Simulation summary

1. Sr2Al2O5 (space group C2/m): PET-OMat-S (machine-learned potential) cell volume per atom 13.2 Å³/atom
2. ZrNH (space group F-43m): r2SCAN meta-GGA lowest ω_opt(Γ) (< 0 if imaginary) 347.4 1/cm
3. Cu4TiS4 (space group I-42m): HSE06 hybrid DFT calculated VBM–CBM gap 2.38 eV
4. TaTiGe2Si2 (space group Amm2): DFT (PBEsol) bulk modulus B0 155 GPa